DFT results

Within PW6B95-D3(BJ)//ωB97X-D3(BJ), the gas-phase reaction Hf(CH3CH(CH3)O)4 + SiH3OH → Hf(CH3CH(CH3)O)3(OSiH3) + CH3CH(CH3)OH (second reactant: a molecular model of a lone silanol, in its smallest model; surface modeled: silica) (remark: not checked against measurements) is found to have a Δ$_r$H(298 K) of -25.1 kJ/mol.
Within ωB97M-V//ωB97X-D3(BJ), gas-phase SiH$_4$ oxidative addition to the (acac)Rh fragment giving (acac)RhH(SiH$_3$) (acac: acetylacetonate) (remark: this method missed its lab check on transition metals' reaction enthalpies; a ground state's spin is unsure; the bond is only partly broken in the product) is found to have a Δ$_r$H(298 K) of -180.1 kJ/mol, a Δ$_r$G(100 °C, 1 bar) of -118.5 kJ/mol, a Δ$_r$G(200 °C, 1 bar) of -101.8 kJ/mol, a Δ$_r$G(300 °C, 1 bar) of -85.3 kJ/mol and a Δ$_r$G(400 °C, 1 bar) of -69.0 kJ/mol.
the gas-phase reaction Sn(OiPr)4 + H2S → Sn(OiPr)3(SH) + iPrOH was studied in ωB97M-V//PBE0-D3(BJ) (remark: not checked against measurements), where its ΔH$_{rxn}$ at 298 K equals -26.7 kJ/mol, its reaction Gibbs energy, Δ$_r$G, at T = 298 K and p = 1 bar equals -43 kJ/mol, its reaction Gibbs energy, Δ$_r$G, at T = 500 K and p = 1 bar equals -56 kJ/mol and its reaction Gibbs energy, Δ$_r$G, at T = 700 K and p = 1 bar equals -69 kJ/mol.
the gas-phase silylation reaction AlH(CH$_3$)$_2$ + Si$_2$H$_6$ → AlH(SiH$_3$)(CH$_3$) + SiH$_3$CH$_3$ was studied in PBE0-D3(BJ)//ωB97X-D3(BJ) (remark: not checked against measurements), where its Δ$_r$H(298 K) equals 0.5 kJ/mol.
Within ωB97M(2)//PBE0-D3(BJ), the gas-phase reaction Si(tBu)4 → SiH(tBu)3 + Me2C=CH2 (remark: not checked against measurements) is found to have a ΔH$_{rxn}$ at 298 K of 54.1 kJ/mol.
the gas-phase reaction CH3C(CH3)O → CH3CO + CH3 was studied in PBE0-D3(BJ), where its Δ$_r$H(298 K) equals 347.6 kJ/mol and its ΔrS at 298 K, 1 bar equals 167 J/(mol K).
Within ωB97M-V//ωB97X-D3(BJ), the gas-phase reaction HfCp2Cl2 + cyclo[CH2SiH2CH2SiH2] → Hf(CH2SiH2CH2SiH2Cl)Cp2Cl (second reactant: a molecular model of a carbosilane ring of two Si; surface modeled: a low-k organosilicate) (remark: not checked against measurements) is found to have a Δ$_r$H(298 K) of -16.6 kJ/mol, a Δ$_r$G(100 °C, 1 bar) of 49.5 kJ/mol, a Δ$_r$G(200 °C, 1 bar) of 68.4 kJ/mol, a Δ$_r$G(300 °C, 1 bar) of 87.3 kJ/mol and a Δ$_r$G(400 °C, 1 bar) of 106.2 kJ/mol.
Within CCSD(T)//ωB97X-D3(BJ), the ligand-exchange pathway from AlF$_3$ + SiH$_2$Cl$_2$ to AlClF$_2$ + SiH$_2$ClF in the gas phase (remark: not checked against measurements) is found to have a Δ$_r$H(298 K) of -21.2 kJ/mol.
the protolytic elimination of HCl from SiH$_2$Cl$_2$ + HN(CH$_3$)$_2$ to form SiH$_2$ClN(CH$_3$)$_2$ in the gas phase was studied in r2SCAN-D4//ωB97X-D3(BJ), where its Δ$_r$H(298 K) equals 22.7 kJ/mol.
Within ωB97M(2)//PBE0-D3(BJ), the gas-phase reaction Al(CH3)2Cl → Al(CH3)Cl + CH3 (remark: not checked against measurements) is found to have a Δ$_r$H(298 K) of 351.8 kJ/mol.
the gas-phase ligand exchange SiCl4 + SiH(CH3)3 → SiHCl3 + SiCl(CH3)3 was studied in r2SCAN-D4//ωB97X-D3(BJ) (remark: not checked against measurements), where its Δ$_r$H(298 K) equals -27.2 kJ/mol.
the gas-phase reaction HfCpCl3 + SiF(OSiH3)3 → HfCl3F + Si(OSiH3)3(cyclo[CHCHCHCHCH]) (second reactant: a molecular model of a fluoride; surface modeled: silica) was studied in ωB97M-V//ωB97X-D3(BJ) (remark: not checked against measurements), where its Δ$_r$H(298 K) equals 116.4 kJ/mol, its Δ$_r$G(100 °C, 1 bar) equals 117.3 kJ/mol, its Δ$_r$G(200 °C, 1 bar) equals 117.2 kJ/mol, its Δ$_r$G(300 °C, 1 bar) equals 117.1 kJ/mol and its Δ$_r$G(400 °C, 1 bar) equals 116.8 kJ/mol.
Within PBE0-D3(BJ)//ωB97X-D3(BJ), SiH(CH$_3$)$_3$ + SiH$_2$ → CH$_3$SiH$_2$SiH(CH$_3$)CH$_3$ (insertion, gas phase) is found to have a Δ$_r$H(298 K) of -238.0 kJ/mol.
Within r2SCAN-D4//ωB97X-D3(BJ), the ligand-exchange pathway from AlH(CH$_3$)$_2$ + SiH$_2$Cl$_2$ to AlH$_2$(CH$_3$) + SiHCl$_2$CH$_3$ in the gas phase (remark: not checked against measurements) is found to have a Δ$_r$H(298 K) of -14.1 kJ/mol.
Within CCSD(T)//ωB97X-D3(BJ), WCl$_5$ + SiH$_2$ → W(SiH$_2$Cl)Cl$_4$ (insertion, gas phase) (remark: the same calculation in ωB97M-V missed its lab check on transition metals' reaction enthalpies; strong spin-orbit coupling is left out; the bond is only partly broken in the product) is found to have a Δ$_r$H(298 K) of -249.1 kJ/mol.
the gas-phase reaction dmbd → CH3C(CH2)C(CH2)CH2 + H (dmbd: 2,3-dimethylbutadiene) was studied in ωB97M(2)//PBE0-D3(BJ) (remark: not checked against measurements), where its Δ$_r$H(298 K) equals 382.3 kJ/mol.
Within ωB97M(2)//PBE0-D3(BJ), the gas-phase reaction Si(NMe2)3(NEt2) → SiH(NMe2)3 + EtN=CHMe (remark: not checked against measurements) is found to have a ΔH$_{rxn}$ at 298 K of 142.4 kJ/mol.
Within ωB97M(2)//PBE0-D3(BJ), the gas-phase reaction Bi(OEt)3 + H2O → Bi(OH)(OEt)2 + EtOH (remark: not checked against measurements) is found to have a ΔH$_{rxn}$ at 298 K of 4.3 kJ/mol.
Within r2SCAN+rVV10//PBE0-D3(BJ), the gas-phase reaction Ni(CH2CHCH2)Cp → Ni(CH2CHCH2) + Cp (remark: not checked against measurements) is found to have a Δ$_r$H(298 K) of 415.2 kJ/mol.
the gas-phase reaction Zr(nPr)Cl3 → ZrHCl3 + propene was studied in ωB97M(2)//PBE0-D3(BJ) (remark: not checked against measurements), where its ΔH$_{rxn}$ at 298 K equals 133.7 kJ/mol.
the gas-phase reaction VO(OiPr)3 → VO(OH)(OiPr)2 + propene was studied in r2SCAN-D4//PBE0-D3(BJ) (remark: not checked against measurements), where its ΔH$_{rxn}$ at 298 K equals 79.9 kJ/mol.
the gas-phase reaction MoOCl4 + Si(NH2)(OSiH3)3 → Mo(OSi(OSiH3)3)(NH2)Cl4 (second reactant: a molecular model of an amino group on oxide; surface modeled: silicon oxynitride) was studied in PBE0-D3(BJ)//ωB97X-D3(BJ) (remark: not checked against measurements), where its Δ$_r$H(298 K) equals -16.6 kJ/mol.
the gas-phase ligand exchange Ni(acac)2 + AlCl3 → Ni(acac)Cl + Al(acac)Cl2 (acac: acetylacetonate) was studied in r2SCAN-D4//ωB97X-D3(BJ) (remark: not checked against measurements; a ground state's spin is unsure), where its Δ$_r$H(298 K) equals -108.1 kJ/mol.
the gas-phase reaction BF3 → BF2 + F was studied in r2SCAN-D4//PBE0-D3(BJ) (remark: not checked against measurements), where its Δ$_r$H(298 K) equals 692.6 kJ/mol.
Within CCSD(T)//ωB97X-D3(BJ), the gas-phase ligand-exchange reaction RuF₅ + Zn(C₂H₅)₂ → Ru(C₂H₅)F₄ + Zn(C₂H₅)F (remark: not checked against measurements) is found to have a Δ$_r$H(298 K) of -256.9 kJ/mol.
the ligand-exchange pathway from BBr$_3$ + AlH$_3$ to BHBr$_2$ + AlH$_2$Br in the gas phase was studied in r2SCAN-D4//ωB97X-D3(BJ) (remark: not checked against measurements), where its Δ$_r$H(298 K) equals -100.0 kJ/mol.
Within PBE0-D3(BJ)//ωB97X-D3(BJ), the gas-phase reaction MoO2Br2 + Si(NH2)(OSiH3)3 → MoO(NHSi(OSiH3)3)(OH)Br2 (second reactant: a molecular model of an amino group on oxide; surface modeled: silicon oxynitride) (remark: not checked against measurements; the new group bends back onto the metal, which a surface may not allow) is found to have a Δ$_r$H(298 K) of -7.7 kJ/mol.
Within PW6B95-D3(BJ)//ωB97X-D3(BJ), the gas-phase protolysis TaCl5 + (CH3)2NNH2 → Ta(CH3N(CH3)NH)Cl4 + HCl (remark: the same calculation in ωB97M-V missed its lab check on transition metals' reaction enthalpies) is found to have a Δ$_r$H(298 K) of -26.6 kJ/mol.
Within PBE0-D3(BJ)//ωB97X-D3(BJ), the gas-phase reaction Si(CH3)3(N(CH3)2) + cyclo[OSiH2OSiH2OSiH2OSiH2] → Si(CH3)3(OSiH2OSiH2OSiH2OSiH2N(CH3)2) (second reactant: a molecular model of a siloxane ring of four Si; surface modeled: silica) (remark: not checked against measurements) is found to have a Δ$_r$H(298 K) of -37.2 kJ/mol.
Within RPBE//PBE0-D3(BJ), the gas-phase reaction Al(MeCp)Cl2 → AlCl2 + MeCp (remark: not checked against measurements) is found to have a Δ$_r$H(298 K) of 258.2 kJ/mol.
Within PBE0-D3(BJ)//ωB97X-D3(BJ), the gas-phase protolysis Rh(acac)3 + HCl → Rh(acac)2Cl + Hacac (Hacac: acetylacetone (enol), acac: acetylacetonate) (remark: the same calculation in ωB97M-V missed its lab check on transition metals' reaction enthalpies) is found to have a Δ$_r$H(298 K) of 70.3 kJ/mol.
Within r2SCAN-D4//PBE0-D3(BJ), the gas-phase reaction CH3CH(CH3)NCH2 → CH3CHNCH2 + CH3 (remark: not checked against measurements) is found to have a Δ$_r$H(298 K) of 267.8 kJ/mol.